rigid-ion Morse (force field) run on Sr2ZrSnO6 (space group P4/mcc, No. 124) finished: maximum zone-centre phonon frequency ω_max of the modelled cell = 927.6 cm^-1, energy per atom referenced to the I4/m atomic arrangement = 1.502 meV per atom